Calculated properties

Q: What does HSE06 on r²SCAN geometries give for an O atom (of a hydroxyl; neighbours Ga at 2.21 Å (which has 5 O), In at 2.22 Å (5 O), In at 2.32 Å (5 O); H at 0.979 Å; 0.98 Å from the defect) at an O vacancy holding two H (charge +2; as one H on metal and a hydroxyl; the missing O was bonded to 3 In; nearest metals In at 2.1 Å, In at 2.1 Å, In at 2.2 Å, In at 3.0 Å and In at 3.5 Å) in a-InGaZnO (In:Ga:Zn = 4:1:1) (remark: such values missed their lab check; a learned potential made the glass; the structure isn't a minimum in HSE06)?
A: The ¹⁷O quadrupolar coupling constant C_Q is -5.30 MHz and the electric field gradient asymmetry parameter is 0.64.